DFT results

Task: estimate the LAK on r2SCAN geometries result for an O atom (bonded to 1 In, 1 Ga and 2 Zn; 3.59 Å from the defect) at interstitial H (charge +1; as a hydroxyl; nearest metals Ga at 2.4 Å, Zn at 2.7 Å, Zn at 2.9 Å, Zn at 2.9 Å and Ga at 3.1 Å) in amorphous InGaZnO4 of low density (5.24 g/cm³) (remark: such values missed their lab check; a learned potential made the glass; the sign means little, as η is near 1).
Answer: NQCC C_Q for ¹⁷O 3.31 MHz